| crystal | system | method | remark | Ti 2p3/2 BE (vs. EF, one-point calibration to experiment) [eV] |
|---|---|---|---|---|
| clean TiN(100) slab | surface Ti atom (bonded to 5 N and H, and to C of the adsorbate; 0.1 Å below the adsorbate-free surface's top heavy atom) beside intact adsorbed (benzene)(1,3-cyclohexadiene)ruthenium, coverage 0.86 per nm² | RPBE ΔSCF on r2SCAN+rVV10 geometries | its lab check passed, but had no case like this; partly dissociated, with a bond stretched by over 18%; its calibration, in a metal, may not carry over | 454.92 |
| clean C54-TiSi₂(001) | surface Ti atom (bonded to 8 Si, and to C of the adsorbate; level with the adsorbate-free surface's top heavy atom) beside intact adsorbed W(CO)6, coverage 0.64 per nm² | RPBE ΔSCF on r2SCAN+rVV10 geometries | its lab check passed, but had no case like this; the thin slab distorts; the surface is metastable, as it has a lower form; its calibration, in a metal, may not carry over; at best metastable, as a reacted form is lower | 453.87 |